Computed values

Formula; Space group; Functional; Result
MgGeO2; P63mc; rVV10; enthalpy of formation -1.8 eV per atom
ordered Mg0.5Cd0.5S0.75Se0.25; P3m1; PET-OMat-S (machine-learned potential); cell volume per atom 25 Å³ per atom